Simulation summary

At the PBE level, the (1 0 0) face of ordered W₀.₅Mo₀.₅Si₂ in C2/m (film 8.1 angstroms in thickness) shows a surface formation energy of 2.28 J/m². At the PBE level, the (1 1 1) face of L12 Ni₃Mn (film 6.1 angstroms in thickness) (remark: doubtful: it includes the strain energy of another functional's geometry) shows a surface formation energy of 2.06 J/m². According to MACE-MPA-0 (machine-learned potential), the (10-10) surface of FeBC in P63mc (7.1 Å film) has a surface formation energy of 1.68 J/m². According to PET-OMat-S+D3(BJ) (machine-learned potential), the (11-20) surface of NaSbTe2 in R-3m (8.7 Å film) has a surface formation energy of 0.46 J/m². According to PBE, the (100) surface of Co2HfSi2 in I4/mmm (7.4 Å film) (remark: doubtful: it includes the strain energy of another functional's geometry) has a surface formation energy of 2.61 J/m². According to PBE+D3, the (0 1 0) face of BaSeS in Cc (film 9.6 angstroms in thickness) (remark: doubtful: it includes the strain energy of another functional's geometry) has a surface formation energy of 0.64 J/m². At the r2SCAN+D3(BJ) level, the (0 1 0) face of Ga₃NPAs in Cm (film 7.3 angstroms in thickness) (remark: doubtful: it includes the strain energy of another functional's geometry) shows a surface formation energy of 0.91 J/m². At the PET-OMat-S (machine-learned potential) level, the (1 0 0) face of YIr₂Si₂ in I4/mmm (film 10.0 angstroms in thickness) shows a surface formation energy of 1.98 J/m².